DFT results

Crystal  Space group  Method  Relative energy vs. the wurtzite polymorph [meV/atom]
BP  P-6m2  PET-OMat-S (machine-learned potential)  1305